First-principles data

## Al2BiAs (I-42d)
r2SCAN+rVV10 results
NN Al–As separation: 2.48 Å
NN Al–Bi separation: 2.72 Å